Computed values

gas-phase dissociative ionization e⁻ + HfCp2(OH) → HfCp(OH) + Cp⁺ + 2 e⁻
functional: ωB97M-V//ωB97X-D3(BJ)
remark: not checked against measurements; spin-contaminated
thermodynamic threshold energy at 0 K: 12.64 eV

LaBr + O⁻ channel of DEA to gaseous LaOBr
functional: ωB97M-V//ωB97X-D3(BJ)
remark: not checked against measurements; a ground state's spin is unsure; spin-contaminated
thermodynamic threshold energy at 0 K: 6.20 eV

H⁻ formation from gaseous BH3(OH2) by electron-induced ion-pair dissociation, leaving BH2(OH2)⁺
functional: ωB97M-V//ωB97X-D3(BJ)
remark: not checked against measurements
thermodynamic threshold energy at 0 K: 9.18 eV

MoFCl4 + F⁻ channel of DEA to gaseous MoF2Cl4
functional: r2SCAN-D4//ωB97X-D3(BJ)
remark: not checked against measurements
thermodynamic threshold energy at 0 K: 0.06 eV

gas-phase dissociative ionization e⁻ + Ru(CO)3(thf) → Ru(CO)3⁺ + THF + 2 e⁻, thf: tetrahydrofuran
functional: B2GP-PLYP-D3(BJ)//ωB97X-D3(BJ)
remark: not checked against measurements
thermodynamic threshold energy at 0 K: 9.24 eV

Nb(SiH3)F3 + F⁻ channel of DEA to gaseous Nb(SiH3)F4
functional: B2GP-PLYP-D3(BJ)//ωB97X-D3(BJ)
remark: not checked against measurements
thermodynamic threshold energy at 0 K: 1.90 eV

the gas-phase dissociative ionization e⁻ + HfCl3(SMe) → HfCl2(SMe)⁺ (rearranged) + Cl + 2 e⁻
functional: ωB97M-V//ωB97X-D3(BJ)
remark: not checked against measurements
thermodynamic threshold energy at 0 K: 12.49 eV

SnH⁺ + Br + 2e⁻ channel in electron ionization of gaseous SnHBr
functional: r2SCAN-D4//ωB97X-D3(BJ)
remark: not checked against measurements
thermodynamic threshold energy at 0 K: 10.85 eV

gas-phase EI fragmentation pathway P2H4 + e⁻ → PH2PH + H⁺ + 2e⁻, parent molecule: diphosphane
functional: ωB97M-V//ωB97X-D3(BJ)
remark: not checked against measurements
thermodynamic threshold energy at 0 K: 16.80 eV

the gas-phase dissociative ionization e⁻ + BHMeCl → BMeCl⁺ + H + 2 e⁻
functional: CCSD(T)//ωB97X-D3(BJ)
remark: not checked against measurements
thermodynamic threshold energy at 0 K: 11.12 eV

gas-phase dissociative ionization e⁻ + SiMe2(NHtBu) → SiMe2⁺ + NHtBu + 2 e⁻
functional: PBE0-D3(BJ)//ωB97X-D3(BJ)
remark: not checked against measurements
thermodynamic threshold energy at 0 K: 10.82 eV

gas-phase dissociative electron attachment e⁻ + InMe(acac) → In(acac)⁻ + CH3, acac: acetylacetonato
functional: PBE0-D3(BJ)//ωB97X-D3(BJ)
remark: not checked against measurements
thermodynamic threshold energy at 0 K: 0.65 eV